Computed values

When gaseous ZrCl2(OEt) (name: dichloro(ethoxo)zirconium) is calculated with B2GP-PLYP-D3(BJ)//ωB97X-D3(BJ) (remark: not checked against measurements), the vertical ionization energy is 7.24 eV, the adiabatic ionization energy is 7.01 eV, the vertical electron affinity is 0.84 eV, the adiabatic electron affinity is 0.90 eV and the anion vertical detachment energy is 0.96 eV. We ran ωB97M-V//ωB97X-D3(BJ) on gaseous B(OH) (name: hydroxoboron) (remark: not checked against measurements) and found that its vertical ionization energy is 9.98 eV and its adiabatic ionization energy is 9.73 eV.